{"formula": "TaSe₂ (tantalum selenide)", "case": "ultrathin sheet, in-plane uniaxial ε = +2%, ⊥ shortest lattice translation", "xc": "PBE", "remark": "without LO-TO splitting", "highest optical phonon frequency at Γ [1/cm]": 250}
{"formula": "NaYAsBr", "sg": "#160", "case": "external pressure of 2 GPa", "xc": "GW (G0W0@PBE)", "theoretical E_gap [eV]": 2.74}
{"formula": "L12 LaPd3", "sg": "Pm-3m", "case": "-3% biaxial strain in the (001) plane", "xc": "PET-MAD-S 1.6 (machine-learned potential)", "lowest ω_opt(Γ) (< 0 if imaginary) [1/cm]": 89.11}
{"formula": "intermetallic AuNi₃In₄", "sg": "#156", "xc": "PBEsol", "density of states within about 0.2 eV of the Fermi energy [states/eV per atom]": 0.667}
{"formula": "CaCdZn₆S₈ (calcium cadmium zinc sulfide)", "sg": "#111", "xc": "r2SCAN", "average electron effective mass [m0]": 0.20}
{"formula": "Ge4Si3C", "sg": "P3m1", "xc": "PBEsol", "volume per atom [A^3/atom]": 18.7}
{"formula": "ordered Sn₀.₂Ge₀.₂Si₀.₆", "sg": "#160", "case": "(0001) biaxial strain, ε = -1%", "xc": "MACE-MPA-0 (machine-learned potential)", "volume per atom [A^3/atom]": 23.5}
{"formula": "ScBiAl2O6", "sg": "R3", "xc": "HSE06", "theoretical Eg (direct) [eV]": 4.195}